Relaxed structures from a DFT study of one impact of a neutral 25 eV He atom on bare monoclinic HfO2(-111); incident along the normal, on a line that passes 0.80 Å from O 1.2 Å below the top and 1.59 Å from Hf 1.2 Å below the top

They can include metastable forms, forms that only their symmetry keeps from distorting, and reference structures, such as a clean host or a free molecule. Many lattices were held, and may come from another functional. Learned potentials proposed many of the starting structures, and made any amorphous part.

A slab after an impact (1 He, 48 Hf and 96 O atoms), relaxed in r2SCAN with the first 27 atoms held:
145
Lattice="11.8704 0 0 -4.9449 11.0328 0 0 0 26" pbc="T T F"
O 7.925 3.174 2
O 2.319 6.852 2
O -3.286 10.529 2
O 10.59 0.416 2.448
O 4.985 4.093 2.448
O -0.62 7.771 2.448
O 4.385 0.5 2.553
O -1.22 4.177 2.553
O 5.045 7.855 2.553
O 8.164 0.628 2.949
Hf 9.442 2.306 2.904
O 2.559 4.306 2.949
Hf 3.837 5.984 2.904
O -3.046 7.983 2.949
Hf -1.768 9.662 2.904
O 1.771 1.988 3.136
O 8.036 5.665 3.136
O 2.431 9.343 3.136
Hf 3.791 2.556 3.16
Hf -1.815 6.234 3.16
Hf 4.451 9.911 3.16
Hf 6.25 0.095 3.445
Hf 0.579 0.316 3.425
Hf 0.645 3.773 3.445
Hf 6.844 3.994 3.425
Hf 6.911 7.45 3.445
Hf 1.239 7.671 3.425
O 5.835 2.097 3.944
O 0.225 5.775 3.946
O 6.49 9.452 3.947
O -0.573 2.204 4.157
O 5.69 5.882 4.154
O 0.083 9.559 4.155
O 8.524 3.065 4.499
O 2.916 6.741 4.498
O -2.689 10.418 4.498
O 3.731 2.893 5.125
O -1.875 6.58 5.13
O 4.386 10.255 5.129
O 6.641 0.161 5.505
O 1.035 3.839 5.506
O 7.301 7.514 5.507
O 0.231 0.265 5.738
O 6.505 3.947 5.739
O 0.895 7.627 5.737
Hf 5.485 2.022 6.058
Hf -0.123 5.702 6.062
Hf 6.14 9.378 6.062
O 4.216 0.41 6.228
O -1.388 4.089 6.231
O 4.878 7.767 6.228
Hf -0.275 2.246 6.286
Hf 5.989 5.924 6.286
Hf 0.383 9.603 6.287
Hf 8.534 3.492 6.495
Hf 2.927 7.175 6.49
Hf -2.679 10.845 6.491
O 9.659 1.671 6.595
O 4.051 5.351 6.584
O -1.553 9.024 6.593
Hf 8.39 0.093 6.769
Hf 2.787 3.771 6.759
Hf -2.82 7.446 6.769
O 1.78 1.81 7.066
O 8.053 5.497 7.075
O 2.443 9.178 7.074
O 7.235 1.921 7.286
O 1.628 5.612 7.285
O -3.978 9.275 7.286
O 4.478 2.845 7.623
O -1.14 6.516 7.636
O 5.123 10.197 7.635
O -0.237 2.666 8.332
O 6.03 6.344 8.328
O 0.421 10.025 8.33
O 8.866 3.583 8.693
O 3.263 7.274 8.684
O -2.346 10.947 8.693
O 2.449 3.687 8.848
O 8.045 0.012 8.905
O -3.162 7.365 8.905
Hf 1.438 1.73 9.193
Hf 7.712 5.414 9.196
Hf 2.103 9.099 9.198
O 0.174 0.151 9.355
O 6.442 3.837 9.36
O 0.836 7.514 9.352
Hf 7.564 2.017 9.483
Hf 1.969 5.713 9.472
Hf -3.646 9.368 9.482
Hf 4.506 3.272 9.66
Hf -1.096 6.943 9.675
Hf 5.165 10.62 9.676
O 5.613 1.425 9.754
O 0.03 5.089 9.763
O 6.278 8.773 9.753
Hf -1.249 3.475 9.904
Hf 5.013 7.158 9.898
Hf -0.595 10.847 9.898
O 9.589 1.563 10.219
O 3.989 5.244 10.203
O -1.609 8.919 10.211
O 9.472 5.346 10.443
O 3.858 9.029 10.448
O 3.18 1.701 10.456
O 6.767 6.275 10.831
O 1.157 9.959 10.833
O 0.454 2.529 10.858
He 1.964 4.044 10.924
O 7.574 2.462 11.477
O 2.014 6.223 11.482
O -3.634 9.801 11.477
O 4.782 3.332 11.803
O -0.795 6.996 11.796
O 5.472 10.675 11.803
O 10.266 3.406 12.018
O 4.676 7.085 12.008
O -0.943 10.774 12.002
Hf 9.256 1.526 12.546
Hf 3.583 1.753 12.52
Hf -2.014 5.417 12.5
Hf -1.948 8.88 12.538
Hf 4.244 9.096 12.499
Hf 3.653 5.214 12.593
Hf 0.429 2.92 12.836
Hf 6.708 6.632 12.795
O -3.143 7.204 12.811
Hf 1.098 10.318 12.795
O 3.118 10.892 12.804
O 1.662 1.186 12.996
O 2.474 3.506 12.985
O 7.937 4.884 13.011
O 2.336 8.582 13.032
Hf 6.649 3.212 13.077
Hf 1.047 6.905 13.074
Hf -4.561 10.552 13.08
O 5.442 1.346 13.41
O -0.153 5.016 13.402
O 6.103 8.695 13.412
O -0.096 8.78 13.53
O 11.102 1.411 13.574
O 5.508 5.106 13.558
O 8.164 2.337 13.977
O 2.564 6.038 13.998
O -3.037 9.678 13.975
